First-principles data

At the rev-vdW-DF2 level, tetragonal F$_4$Sn (I4/mmm) (biaxially strained by +1.6% in the (001) plane, cell otherwise fixed) (remark: doubtful) shows a hole conductivity effective mass (directional harmonic mean) of 3.348 m_0.

According to SevenNet-l3i5 (machine-learned potential), hexagonal Fe$_3$Mn$_3$Sn$_2$ (P$\bar{6}$m2) (+0.5% biaxial strain parallel to (0001)) has a strain energy E$_s$ of 0.566 meV atom⁻¹ and an average in-plane stress (σ$_{xx}$ + σ$_{yy}$)/2 (tensile > 0) of 1.296 GPa.